First-principles data

* CuP<sub>10</sub> (space group #2): rev-vdW-DF2 minimum Cu-P distance 2.252 Å, minimum P-P distance 2.175 Å